{"compound": "Zr2V3Pt", "space_group": "#194", "system": "v(V)^0, simulation box of 36 atoms", "method": "r2SCAN+SOC", "density of states within about 0.4 eV of the Fermi level [states/eV per atom]": 0.958}
{"compound": "NpOS", "space_group": "#129", "method": "r²SCAN", "net moment [μB/atom]": 1.00}
{"compound": "W2S3Te", "space_group": "P2/m", "method": "rev-vdW-DF2", "hole mass (harmonic mean over directions) [m_e]": 0.793, "shear modulus (Hill average) [GPa]": 37.63, "Young's modulus (Hill average) [GPa]": 91.98, "Poisson's ratio (Hill average)": 0.222}
{"compound": "MoReSe4", "space_group": "#59", "system": "freestanding sheet, N = 4 layers", "method": "rev-vdW-DF2", "calculated band gap [eV]": 0.00}
{"compound": "Y2Hf3Zn2", "space_group": "R3m", "system": "Hg substituting for Zn (next to 4 Hf, 4 Y and 3 Zn), 1 in 8", "method": "r2SCAN+SOC", "remark": "doubtful: it includes the strain energy of another functional's geometry", "substitution energy [eV]": -0.19}
{"compound": "HgMg2TeSSe", "space_group": "#6", "method": "PBEsol+D3(BJ)", "remark": "doubtful: it includes the strain energy of another functional's geometry", "energy of mixing from HgMg2S2Se and HgMg2Te2Se in the P3m1 structure [meV/atom]": 8.260}
{"compound": "Ba2CuN2", "space_group": "I4/mmm", "system": "(100) surface, 4.0 Å film", "method": "HSE12s", "remark": "doubtful: it includes the strain energy of another functional's geometry", "surface energy [J/m2]": 0.52}
{"compound": "CaZnSbH", "space_group": "#166", "system": "Ge(Sb), on 1 of 8 sublattice sites", "method": "PBEsol", "substitution energy [eV]": 0.78}
{"compound": "Ru2NiAl3 (110)", "space_group": "#123", "system": "4.2 Å thick layer", "method": "r²SCAN", "density of states within about 0.2 eV of the Fermi level [states/eV per atom]": 0.849}
{"compound": "Sr2Au3Ag", "space_group": "#8", "method": "HSE06", "remark": "doubtful: it includes the strain energy of another functional's geometry", "energy of formation [eV/atom]": -0.60}
{"compound": "Zn5Se2Te3", "space_group": "Imm2", "method": "HSE06", "volume [Å³/atom]": 26.6}
{"compound": "ordered Cd0.5Hg0.5Te", "space_group": "#152", "system": "Sb(Hg), on 1 of 9 sublattice sites", "method": "PBEsol", "remark": "doubtful", "substitution energy [eV]": 0.85}
{"compound": "Ba2BiI (11-20)", "space_group": "#166", "system": "12.6 Å thick layer", "method": "HISS", "ionization energy [eV]": 3.56}
{"compound": "beta-BiNbO4", "system": "Gd(Bi) (6-fold site), on 1 of 4 sublattice sites", "method": "TM", "net spin moment of the cell [μB]": 7, "largest spin moment on one atom [μB]": 6.749}
{"compound": "W6Ag (001)", "space_group": "#12", "system": "10.5 Å thick layer", "method": "r²SCAN", "surface energy [J/m2]": 4.33}
{"compound": "Sc4AsTe4 (010)", "space_group": "#12", "system": "8.0 Å thick layer", "method": "HSE06", "remark": "doubtful: it includes the strain energy of another functional's geometry", "surface energy [J/m2]": 0.79}
{"compound": "TiAl2", "space_group": "Pmmn", "system": "(100) surface, 7.7 Å film", "method": "r²SCAN", "surface energy [J/m2]": 1.54}
{"compound": "InGa2AlN2P2", "space_group": "P1", "method": "MACE-MPA-0 (machine-learned potential)", "energy of mixing from In3AlN2P2 and Ga3AlN2P2 in the Cm structure [meV/atom]": 16.71}
{"compound": "Y2PbTe4", "space_group": "P-1", "method": "PBEsol", "lattice constant a [Å]": 4.352, "lattice constant b [Å]": 7.522, "lattice constant c [Å]": 8.575}
{"compound": "BeZnTe2", "system": "(010) surface slab, t_film ≈ 8 Å, surface ∥ parent {11-20}_hex, Se replacing the outermost Te", "method": "HISS", "calculated smallest direct gap [eV]": 3.674}
{"compound": "CoRuCuAl3", "space_group": "#139", "method": "r²SCAN", "remark": "doubtful", "energy of mixing from Ru2CuAl3 and Co2CuAl3 in the P4/mmm structure [meV/atom]": 6.922}
{"compound": "PuCu2Si2", "space_group": "#139", "system": "Ni(Cu), on 1 of 10 sublattice sites", "method": "HSE06", "remark": "not the ground state", "density of states within about 0.4 eV of the Fermi level [states/eV per atom]": 0.234, "spin polarisation near the Fermi level [%]": 4.32, "net spin moment of the cell [μB]": 24.99, "largest spin moment on one atom [μB]": 4.744}
{"compound": "α-CuInSe2", "system": "Pb(Cu), on 1 of 8 sublattice sites", "method": "HSE06", "calculated widest gap near the Fermi level [eV]": 0.602, "calculated gap between filled and empty levels [eV]": 0.000, "lab value": "undoped CuInSe2 (chalcopyrite, I-42d): band gap 1.04 eV (300 K)"}
{"compound": "NiCuIn3", "space_group": "#156", "system": "Zn(In) (next to 3 Cu, 6 In and 2 Ni), on 1 of 18 sublattice sites", "method": "r²SCAN", "substitution energy [eV]": -0.08}
{"compound": "Mn2Cl2BrI", "space_group": "Cm", "system": "neutral Cl vacancy (site 1 of 2), 24-atom cell", "method": "SOGGA", "net spin moment of the cell [μB]": 0.965, "largest spin moment on one atom [μB]": 4.416}
{"compound": "LaAu2ZnAl (100)", "space_group": "#119", "system": "8.4 Å thick layer", "method": "r²SCAN", "work function [eV]": 3.69}
{"compound": "HfWO4 (100)", "space_group": "#129", "system": "5.3 Å thick layer", "method": "PET-OMat-S (machine-learned potential)", "remark": "doubtful: the cells may differ in a second way, such as a distortion that only some of them made, so their differences needn't come from the stated change", "surface energy [J/m2]": 1.72}
{"compound": "ScI3", "system": "Ti(Sc) in a sheet, on 1 of 8 sublattice sites", "method": "r²SCAN", "ionization energy [eV]": 5.55}
{"compound": "Sb6STe8", "space_group": "#8", "system": "freestanding sheet, N = 2 layers", "method": "rVV10", "remark": "doubtful", "electron affinity [eV]": 4.90}
{"compound": "FeNiSe4", "space_group": "#14", "method": "PBEsol", "volume [Å³/atom]": 16.0}
{"compound": "Pd3Cu4", "space_group": "R-3", "system": "Zn substituting for Cu (next to 8 Cu), 1 in 16", "method": "GAM", "substitution energy [eV]": -0.58}
{"compound": "WAl5", "space_group": "P-1", "system": "neutral W vacancy, 36-atom cell, W-rich", "method": "HSE06", "remark": "doubtful: it includes the strain energy of another functional's geometry", "defect formation energy [eV]": 2.70}